Simulation summary

crystal & symmetry & system & method & remark & theoretical lowest direct bandgap [eV] \\
\hline
AlInGa2O6 & P-3m1, no. 164 & ε_biax = +1.5% in the (10-10) plane & DFT (PBEsol) & - & 1.827 \\
PtPdSe2S2 & P-1, no. 2 & uniaxial [001] strain of -3% & rev-vdW-DF2 & doubtful: the gap is so narrow that the bands may be crossed or inverted & 0.583 \\